Calculated properties

HSE06 on r2SCAN geometries predicts that a Ga atom (bonded to 4 O; 3.75 Å from the defect) at interstitial H (charge -1; as H on metal; nearest metals Zn at 1.6 Å, Zn at 2.2 Å, Zn at 2.4 Å, Zn at 2.8 Å and Ga at 2.8 Å) in amorphous GaZnO_x (Ga/Zn = 1/1) (remark: such values missed their lab check; a learned potential made the glass; usually not the lowest form at this charge; includes a lasting rearrangement of the glass) has a ⁷¹Ga quadrupole coupling constant (C_Q) of -36.8 MHz.

HSE06 on r2SCAN geometries predicts that a Ga atom (neighbours O at 1.83, 1.86 and 1.87 Å; H at 1.63 Å; nearest metal Ga at 3.09 Å; 1.63 Å from the defect) at interstitial H (charge -1; as H on metal; nearest metals Ga at 1.6 Å, Ga at 1.8 Å, Ga at 3.3 Å, Ga at 3.3 Å and Ga at 3.4 Å) in non-crystalline Ga2O3 (remark: such values missed their lab check; a learned potential made the glass; usually not the lowest form at this charge) has a ⁷¹Ga quadrupole coupling constant (C_Q) of 14.8 MHz and an asymmetry ηQ of the quadrupole coupling tensor of 0.45.

DFT-r2SCAN gives a Ga atom (bonded to 4 O; 3.14 Å from the defect) at an O vacancy holding one H (charge -1; as H on metal; the missing O was bonded to 1 In and 3 Ga; nearest metals Ga at 1.8 Å, Ga at 2.0 Å, In at 2.5 Å, Ga at 2.5 Å and Ga at 3.1 Å) in amorphous indium gallium zinc oxide with an atomic ratio of In:Ga:Zn = 1:4:1 (remark: such values missed their lab check; a learned potential made the glass; metals trap two of the electrons, and in HSE06 such forms are almost never as stable as charge +1) a ⁷¹Ga quadrupole coupling constant (C_Q) of 22.7 MHz and an asymmetry ηQ of the quadrupole coupling tensor of 0.46.

DFT-r2SCAN predicts that a Ga atom (bonded to 4 O; 2.42 Å from the defect) at interstitial H (charge -1; as a hydroxyl; nearest metals Ga at 2.4 Å, Ga at 2.4 Å, Ga at 2.6 Å, Ga at 2.9 Å and Ga at 3.0 Å) in amorphous Ga-Zn oxide (Ga:Zn = 2:1) (remark: such values missed their lab check; a learned potential made the glass; metals trap two of the electrons; includes a lasting rearrangement of the glass) has a ⁷¹Ga quadrupole coupling constant (C_Q) of 14.0 MHz and an asymmetry ηQ of the quadrupole coupling tensor of 0.02.

DFT-r2SCAN predicts that a Ga atom (bonded to 5 O; 3.94 Å from the defect) at interstitial H (charge +1; as a hydroxyl; nearest metals Ga at 2.3 Å, Zn at 2.3 Å, Ga at 2.7 Å, Ga at 3.0 Å and Ga at 3.6 Å) in amorphous GaZnO_x (Ga/Zn = 5/1) (remark: such values missed their lab check; a learned potential made the glass) has a ⁷¹Ga quadrupole coupling constant (C_Q) of -17.3 MHz and an asymmetry ηQ of the quadrupole coupling tensor of 0.54.

DFT-r2SCAN gives a Ga atom (bonded to 4 O; 2.87 Å from the defect) at interstitial H (charge -1; as a hydroxyl; nearest metals Ga at 2.4 Å, Ga at 2.6 Å, In at 2.7 Å, Ga at 2.9 Å and In at 2.9 Å) in amorphous In-Ga oxide (In:Ga = 1:2) (remark: such values missed their lab check; a learned potential made the glass; metals trap two of the electrons, and in HSE06 such forms are almost never as stable as charge +1; includes a lasting rearrangement of the glass; the sign means little, as η is near 1) a ⁷¹Ga quadrupole coupling constant (C_Q) of -11.8 MHz and an asymmetry ηQ of the quadrupole coupling tensor of 0.90.

HSE06 on r2SCAN geometries gives a Ga atom (bonded to 5 O at 1.85 to 2.27 Å) in amorphous InGaO_x (In/Ga = 1/5) (non-defective cell, melt-quench realization 6) (remark: such values missed their lab check; a learned potential made the glass) a ⁷¹Ga quadrupole coupling constant (C_Q) of -14.2 MHz.

DFT-r2SCAN gives a Ga atom (bonded to 5 O; 2.51 Å from the defect) at an O vacancy holding two H (charge +2; as one H on metal and a hydroxyl; the missing O was bonded to 2 In and 2 Ga; nearest metals Ga at 1.9 Å, Ga at 2.4 Å, In at 2.5 Å, In at 3.0 Å and In at 3.4 Å) in amorphous indium gallium zinc oxide with an atomic ratio of In:Ga:Zn = 2:3:1 (remark: such values missed their lab check; a learned potential made the glass) a ⁷¹Ga quadrupole coupling constant (C_Q) of 20.2 MHz and an asymmetry ηQ of the quadrupole coupling tensor of 0.69.